DFT results

Compound  Symmetry  Case  Theory  Remark  Result  experiment
Ru2Ni4Al2C  P4/mmm  -  PET-OMat-S (machine-learned potential)  -  volume 11.8 Å³/atom  -
ordered Fe3Si0.5Ge0.5  P-4m2  2:2 superlattice  DFT-HSE06  doubtful  volume 12.5 Å³/atom  -
SrZnPF  P4/nmm  -  mBJ  -  median energy of the optical transitions 5.359 eV  -
beta-silicon carbide  -  -  DFT-r2SCAN  -  hole mass (harmonic mean over directions) 0.477 m_e  hole mass = 0.45 m_e (3C)
RbHTe  P2_1/m  -  DFT-PBEsol  -  mean electron mass 0.38 m_e  -
chalcopyrite magnesium silicon phosphide  -  -  PBEsol+D3(BJ)  -  hole mass (harmonic mean over directions) 0.342 m_e  -
TiVB2 (titanium vanadium boride)  Amm2  1:1 superlattice  DFT-r2SCAN  -  density of states within about 0.4 eV of the Fermi level 0.420 states/eV per atom  -
ordered K0.5Rb0.5GdSeS  P2/m  1:1 superlattice  DFT-PBEsol  -  mean distance from Rb to its 6 nearest neighbours 3.293 Å; mean distance from K to its 6 nearest neighbours 3.308 Å  -
Ti2CdAu  Pmm2  3 + 3 superlattice  DFT-r2SCAN  -  density of states within about 0.4 eV of the Fermi level 0.708 states/eV per atom  -
Rh2AlGa  R-3m  4 + 4 superlattice  PET-MAD-S 1.6 (machine-learned potential)  -  energy of formation -0.96 eV/atom  -
KGaOTe  Pmm2  -  DFT-PBEsol  doubtful: the k-mesh, or the interpolation on it, may be too coarse  density of states within about 0.4 eV of the Fermi level 0.177 states/eV per atom  -
MnCoPt2  P4/mmm  -  DFT-HSE06  not the ground state; doubtful: it includes the strain energy of another functional's geometry  energy of formation -0.57 eV/atom  -
CaMgPb2P4 (calcium magnesium lead phosphide)  I-4  1:1 superlattice  PET-OMAD-S+D3(BJ) (machine-learned potential)  -  energy of formation -0.04 eV/atom  -
ordered Mo0.5W0.5PtPd  Pmm2  1:1 superlattice  DFT-r2SCAN  -  density of states within about 0.4 eV of the Fermi level 0.559 states/eV per atom  -
Cs2LaScCd2S6  C2/m  1:1 superlattice  HSE12s  -  calculated band gap 3.44 eV  -
tetragonal barium titanate  P4mm  -  DFT-PBEsol  doubtful: two programs disagree under PBEsol  onset of strong absorption (10 per μm) 2.889 eV  -